DFT results

SnGe3 (R3m), at 1.5 GPa by r2SCAN → ΔV/V0 -2.307 %
Ba2AuAg3Ge4 (No. 115), at 1.5 GPa by r2SCAN → ΔV/V0 -2.131 %
GaBNSb (P3m1), at 4.5 GPa by r2SCAN+rVV10 → ΔV/V0 -5.003 %
PtCu6In (No. 187), at 10 GPa by r2SCAN → ΔV/V0 -5.415 %
NbMoN2 (No. 166), at 12 GPa by r2SCAN → ΔV/V0 -3.315 %
ScCo2C (No. 180), at 7.5 GPa by r2SCAN → ΔV/V0 -3.312 %
NbW3S7Se (No. 156), at 1 GPa by rev-vdW-DF2 → ΔV/V0 -2.053 %
Nb4Ta3Mo2 (No. 164), at 4 GPa by r2SCAN → ΔV/V0 -1.885 %
Pt5SnSb (No. 123), at 6 GPa by r2SCAN → ΔV/V0 -2.790 %
VTaNbN3 (No. 156), at 12 GPa by r2SCAN → ΔV/V0 -3.384 %
FePt3Ni12 (No. 123), at 2 GPa by r2SCAN → ΔV/V0 -0.878 %
HfTi2SnS8 (No. 156), at 2 GPa by HSE06+D3 → ΔV/V0 -6.489 %
S (P3221), at 1.5 GPa by HSE06+D3 → ΔV/V0 -14.06 %
carbon dioxide (No. 60), at 3 GPa by HSE06+D3 (remark: doubtful: two programs disagree under rVV10) → ΔV/V0 -19.66 %
Sc3RhCo2 (No. 139), at 4.5 GPa by r2SCAN → ΔV/V0 -3.628 %
Sc4InAl2N7 (No. 166), at 1.5 GPa by r2SCAN → ΔV/V0 -0.663 %
BaIrRhO6 (No. 149), at 4 GPa by r2SCAN → ΔV/V0 -4.433 %
MnNi2In3 (No. 123), at 1.5 GPa by PBEsol → ΔV/V0 -1.237 %
Ba2AuCuAs2 (No. 187), at 4 GPa by r2SCAN → ΔV/V0 -6.017 %
ZrNbC (No. 164), at 10 GPa by r2SCAN → ΔV/V0 -5.234 %
Cd3PtGa3Ge2 (No. 189), at 3 GPa by r2SCAN → ΔV/V0 -3.367 %
Y2ScNi9 (No. 166), at 4.5 GPa by PBEsol → ΔV/V0 -2.724 %
SrMnP (No. 129), at 4.5 GPa by PBEsol → ΔV/V0 -8.796 %
Ti3SbO2 (P-3m1), at 3 GPa by r2SCAN → ΔV/V0 -1.713 %